boron incorporated at one Sc lattice site 2.6 Å beneath the ScSi(010) surface (Sc-terminated), axes c < a < b, B relaxes off the site by rev-vdW-DF2 (remark: this method missed its lab check on pure metals; metastable, as a structure with a displaced host atom lies over 1 eV lower) → substitution energy of B for Sc (B referenced to gas-phase BH3 minus 3/2 H2, Sc to solid Sc) 3.16 eV
Pd(100) with one Pd atom 1.9 Å below the surface replaced by Ru by rev-vdW-DF2 (remark: this method missed its lab check on pure metals) → ΔE_sub (Ru from Ru(s), Pd to Pd(s)) 0.45 eV, energy of the impurity at this site relative to the same kind of site 3.9 Å deep (negative means more stable here) 0.02 eV
Nb-substituted Al3Sc(111) (one Al replaced in the terminating Al/Sc plane) by r²SCAN+rVV10 on rescaled rev-vdW-DF2 geometries (remark: the same calculation in rev-vdW-DF2 missed its lab check on pure metals) → ΔE_sub (Nb from Nb(s), Al to Al(s)) 1.56 eV, energy of the impurity at this site relative to the same kind of site 4.9 Å deep (negative means more stable here) 0.34 eV
Ru on Nb's site in amorphous Ni60Nb40, mean over sites by r2SCAN meta-GGA (remark: not checked against measurements; a learned potential made the glass; only 2 sites gave a value) → substitution energy relative to bulk Ru and bulk Nb 0.10 eV
Ge-doped Pt(111) (one substitutional Ge in the topmost layer) by BEEF-vdW on rescaled rev-vdW-DF2 geometries (remark: the same calculation in rev-vdW-DF2 missed its lab check on pure metals) → ΔE_sub (Ge from Ge(s), Pt to Pt(s)) -1.31 eV, energy of the impurity at this site relative to the same kind of site 4.6 Å deep (negative means more stable here) -0.46 eV
Ru in place of one Cu atom 3.7 Å below the Cu(110) surface by r²SCAN+rVV10 on rescaled rev-vdW-DF2 geometries (remark: the same calculation in rev-vdW-DF2 missed its lab check on pure metals) → ΔE_sub (Ru from Ru(s), Cu to Cu(s)) 0.96 eV
substitutional Cl on the Ta site 3.3 Å below the N-terminated ε-TaN(10-11) surface by BEEF-vdW on rescaled rev-vdW-DF2 geometries (remark: the same calculation in rev-vdW-DF2 missed its lab check on pure metals) → reaction energy for substituting Cl for Ta, consuming HCl(g) and yielding ½ H2(g) and Ta(s) 6.32 eV
N in place of one Si atom in the top plane of the Si-terminated IrSi(011) surface, axes b < a < c by RPBE on rescaled rev-vdW-DF2 geometries (remark: the same calculation in rev-vdW-DF2 missed its lab check on pure metals) → substitution energy of N for Si (N referenced to gas-phase NH3 minus 3/2 H2, Si to solid Si) 3.87 eV, energy of the impurity at this site relative to the same kind of site 4.5 Å deep (negative means more stable here) -1.61 eV
single Mo-for-Si substitution in the terminating Ni/Si plane of NiSi(111), indexed with b < a < c by RPBE on rescaled rev-vdW-DF2 geometries (remark: the same calculation in rev-vdW-DF2 missed its lab check on pure metals; run without spin, though it may be magnetic; a whole plane shifted sideways, so it may depend on the slab's size; metastable, as a structure with a displaced host atom lies lower) → ΔE_sub (Mo from Mo(s), Si to Si(s)) 2.06 eV, energy of the impurity at this site relative to the same kind of site 4.9 Å deep (negative means more stable here) -0.46 eV
W_Ru substitutional defect in amorphous Ru70Ta30, mean of the per-site values by PBEsol on r²SCAN geometries (remark: not checked against measurements; a learned potential made the glass) → substitution energy relative to bulk W and bulk Ru 0.40 eV
Mo(110) with one Mo atom 2.1 Å below the surface replaced by Ni by BEEF-vdW on rescaled rev-vdW-DF2 geometries (remark: the same calculation in rev-vdW-DF2 missed its lab check on pure metals) → substitution energy relative to bulk Mo and ferromagnetic bulk Ni 0.78 eV, energy of the impurity at this site relative to the same kind of site 4.4 Å deep (negative means more stable here) -0.06 eV
Ag_Si in RhSi(011) (MnP type, Si termination, depth 4.2 Å), indexed with b < a < c by RPBE on rescaled rev-vdW-DF2 geometries (remark: the same calculation in rev-vdW-DF2 missed its lab check on pure metals) → ΔE_sub (Ag from Ag(s), Si to Si(s)) 3.43 eV
F_Mo defect 5.0 Å beneath the Si-terminated surface of tetragonal MoSi2(112), structural relaxation displaces fluorine from the site by RPBE on rescaled rev-vdW-DF2 geometries (remark: the same calculation in rev-vdW-DF2 missed its lab check on pure metals) → reaction energy for substituting F for Mo, consuming HF(g) and yielding ½ H2(g) and Mo(s) 4.62 eV
one tin atom replacing silicon 2.1 Å into CsCl-type RuSi from the (110) facet terminated by ruthenium and silicon by rev-vdW-DF2 (remark: this method missed its lab check on pure metals) → E_f(Sn_Si) with μ_Sn from solid α-Sn and μ_Si from solid Si 2.17 eV, energy of the impurity at this site relative to the same kind of site 4.2 Å deep (negative means more stable here) 0.00 eV
Al in place of one Co atom 0.1 Å below the Co/Si-terminated CoSi(100) surface by RPBE on rescaled rev-vdW-DF2 geometries (remark: the same calculation in rev-vdW-DF2 missed its lab check on pure metals; the clean slab may be magnetic) → formation energy of substitutional Al on the Co site, referenced to solid Al and ferromagnetic solid Co 0.44 eV
TiSi(210) slab with one F atom substituted at the Si site 5.0 Å below its Si/Ti-terminated surface, axes b < c < a, F relaxes off the site by RPBE on rescaled rev-vdW-DF2 geometries (remark: the same calculation in rev-vdW-DF2 missed its lab check on pure metals) → reaction energy for substituting F for Si, consuming HF(g) and yielding ½ H2(g) and Si(s) 1.78 eV
Ge_Ta in TaSi2(10-12) (Si-terminated, site depth 0.8 Å), structural relaxation displaces germanium from the site by RPBE on rescaled rev-vdW-DF2 geometries (remark: the same calculation in rev-vdW-DF2 missed its lab check on pure metals; a host atom moved far off its site) → ΔE_sub (Ge from Ge(s), Ta to Ta(s)) 2.08 eV, energy of the impurity at this site relative to the same kind of site 4.2 Å deep (negative means more stable here) -2.22 eV
single Pt-for-Si substitution 3.1 Å beneath the terminating Ni layer of δ-Ni2Si(100), indexed with b < a < c by rev-vdW-DF2 (remark: this method missed its lab check on pure metals; the clean slab may be magnetic; a whole plane shifted sideways, so it may depend on the slab's size) → ΔE_sub (Pt from Pt(s), Si to Si(s)) 2.08 eV
Mo in place of one Al atom 2.2 Å below the Al/Ir-terminated IrAl(110) surface by RPBE on rescaled rev-vdW-DF2 geometries (remark: the same calculation in rev-vdW-DF2 missed its lab check on pure metals) → ΔE_sub (Mo from Mo(s), Al to Al(s)) 2.44 eV, energy of the impurity at this site relative to the same kind of site 4.4 Å deep (negative means more stable here) -0.87 eV
W-doped Al(111) (one substitutional W in the topmost layer) by BEEF-vdW on rescaled rev-vdW-DF2 geometries (remark: the same calculation in rev-vdW-DF2 missed its lab check on pure metals) → ΔE_sub (W from W(s), Al to Al(s)) 0.43 eV, energy of the impurity at this site relative to the same kind of site 4.7 Å deep (negative means more stable here) 0.85 eV
Na on Ta's site in amorphous TaC, mean over sites by RPBE on r²SCAN geometries (remark: not checked against measurements; a learned potential made the glass) → substitution energy relative to bulk Na and bulk Ta 2.61 eV
I in place of one W atom 3.1 Å below the Si-terminated tetragonal WSi2(112) surface by RPBE on rescaled rev-vdW-DF2 geometries (remark: the same calculation in rev-vdW-DF2 missed its lab check on pure metals; metastable, as a structure with a displaced host atom lies over 1 eV lower) → reaction energy for substituting I for W, consuming HI(g) and yielding ½ H2(g) and W(s) 6.55 eV
In_Ti in Al3Ti(110) (Al-terminated, site depth 1.3 Å), structural relaxation displaces indium from the site by r²SCAN+rVV10 on rescaled rev-vdW-DF2 geometries (remark: the same calculation in rev-vdW-DF2 missed its lab check on pure metals; not fully relaxed) → substitution energy of In for Ti (In referenced to gas-phase InH3 minus 3/2 H2, Ti to solid Ti) -0.16 eV, energy of the impurity at this site relative to the same kind of site 4.0 Å deep (negative means more stable here) -0.47 eV
Al-terminated θ-CuAl2(001) surface with one Al atom at 2.3 Å depth replaced by Ru by BEEF-vdW on rescaled rev-vdW-DF2 geometries (remark: the same calculation in rev-vdW-DF2 missed its lab check on pure metals) → ΔE_sub (Ru from Ru(s), Al to Al(s)) -0.16 eV, energy of the impurity at this site relative to the same kind of site 4.7 Å deep (negative means more stable here) 0.07 eV